Calculated properties

B2 PtAl (Pm-3m)
functional: EAM (force field)
elastic constant C11: 46.72 GPa
elastic constant C12: 122.7 GPa
elastic constant C44: 33.99 GPa

NiAuCo2In2 (P3m1)
functional: SevenNet-0 (machine-learned potential)
elastic constant C11: 153.5 GPa
elastic constant C12: 133.0 GPa
elastic constant C13: 90.65 GPa
elastic constant C33: 161.0 GPa
elastic constant C44: 10.95 GPa

InSe (#225), in the unit cell of InTe
functional: PET-MAD-S 1.6 (machine-learned potential)
elastic constant C11: 16.92 GPa
elastic constant C12: 26.87 GPa
elastic constant C44: 16.35 GPa

Li₂NbSe₂ (#115)
functional: GGA-PBEsol
remark: doubtful: the cell is unstable against strain in DFT
elastic constant C11: -1252 GPa
elastic constant C12: 1328 GPa
elastic constant C13: 24.90 GPa
elastic constant C33: 44.19 GPa
elastic constant C44: -6.30 GPa